Simulation summary

With DFT (r2SCAN), we obtain for the (001) surface of Ni8Sb (I4/mmm) (3.6 Å film) a surface energy of 1.98 J/m².

With vdW-DF-C09, we obtain for Al8Ni3 (C2/m, no. 12) a density of states within about 0.4 eV of the Fermi level of 0.485 states/eV per atom.

Calculations on the (010) surface of Pb3Zn2S5 (C2/m) (6.1 Å film) with vdW-DF2 yield an ionization potential of 5.40 eV.

With r2SCAN+D3(BJ), we obtain for Al3GeIrSnY3 (P3, no. 143) a density of states within about 0.4 eV of the Fermi level of 0.274 states/eV per atom.